{"formula": "MgAgAsO4", "sg": "#63", "xc": "r2SCAN+D3(BJ)-ATM", "remark": "doubtful", "direction-averaged hole mass mh (harmonic mean) [m₀]": 2.387}
{"formula": "BaZnO2", "sg": "#152", "case": "uniaxially strained by -3.6% along [0001]", "xc": "PBEsol+D3(BJ)", "computed min. direct gap [eV]": 2.456}
{"formula": "stannite Ag2CdSnSe4", "xc": "GGA-PBEsol", "volume [Å3/atom]": 27.2}
{"formula": "SiGe3N4O2", "sg": "#1", "xc": "DD-r2SCANH", "computed band gap [eV]": 5.80}
{"formula": "TlIn3Br4", "sg": "#65", "xc": "DFT-LDA", "remark": "doubtful: it includes the strain energy of another functional's geometry", "formation enthalpy [eV/atom]": -0.77}
{"formula": "Nb2V2GeSi", "sg": "P4mm", "xc": "MACE-MPA-0 (machine-learned potential)", "K0 [GPa]": 155}
{"formula": "Zn5S3Te2", "sg": "#5", "case": "uniaxially strained by +3% along [010]", "xc": "r²SCAN", "elastic strain energy [meV per atom]": 3.479, "uniaxial stress σ (positive in tension) [GPa]": 1.681}
{"formula": "MgLaCu2Al", "sg": "#119", "xc": "PET-OMat-S (machine-learned potential)", "remark": "without LO-TO splitting", "highest phonon wavenumber at q = 0 (without LO–TO splitting) [cm⁻¹]": 286}
{"formula": "Nb3Cr", "sg": "Immm", "xc": "HSE", "volume [Å3/atom]": 16.2}
{"formula": "ZrV3B8", "sg": "#191", "xc": "HSE", "computed band gap [eV]": 0.00}
{"formula": "Be2MgCdSe4", "sg": "I-4", "xc": "mBEEF", "formation enthalpy [eV/atom]": -0.93}
{"formula": "SnCSi", "sg": "#164", "xc": "AM05", "computed band gap [eV]": 0.00}
{"formula": "RbBeSb", "sg": "#187", "case": "at the lattice parameters of KBeSb", "xc": "HSE", "computed min. direct gap [eV]": 2.001}
{"formula": "SrGeTeO6", "sg": "#149", "case": "at the lattice parameters of SrSnTeO6", "xc": "HSE", "computed band gap [eV]": 4.01}
{"formula": "TaTiWSi6", "sg": "#42", "xc": "r²SCAN", "resistivity ρ at 300 K [μΩ-cm]": 22.3}
{"formula": "CaZr2SO8", "sg": "#65", "xc": "MACE-MPA-0 (machine-learned potential)", "G_VRH [GPa]": 78.85, "E_VRH [GPa]": 203.2, "VRH Poisson's ratio": 0.289, "longitudinal sound velocity vl (polycrystalline) [km/s]": 7.742, "shear sound speed (polycrystalline) [km/s]": 4.220, "θD from the mean sound velocity [K]": 612.9}